Calculated properties

Compound, Case, Method, Remark, C_Q(¹¹⁵In) [MHz], Electric field gradient asymmetry parameter
a-In–Ga–Zn–O with cation ratio In:Ga:Zn = 3:1:1, "In atom (bonded to 5 O at 2.00 to 2.23 Å), quenched sample no. 6, free of defects", r2SCAN, "such values missed their lab check, which had only other elements; a learned potential made the glass", -278, 0.62